compound	system	method	remark	restoring (binding) force on the ejecting fragment at 221.8 fs [eV/Å]
aminated monoclinic HfO2(001), with 3.8 bridging NH2 and 3.8 bridging OH per nm², then modified (added HCl: 5.7 per nm²)	recoil ejection of Cl from the surface, kick along the outward normal to the Cl atom, which has no covalent bonds to the surface and lies 0.08 Å below the highest atom, 1.06 nm² cell at 0 K, one trajectory after a recoil of 1.248 eV, the departing fragment being the kicked atoms with any ligands that hung on them, less any that have broken away	r²SCAN molecular dynamics	may be off, as the trajectory didn't conserve energy well	0.81